First-principles data

Formula; Symmetry; Case; Functional; Result
Fe2CoNi; P4mm, tetragonal; -; MACE-MPA-0 (machine-learned potential); min. optical phonon freq. at Γ (imag. as negative) 49.33 1/cm
ordered Mg0.5Zn0.5; Pm-3m, cubic; at a pressure of 5 GPa; PBEsol; atomic volume 16 Å3/atom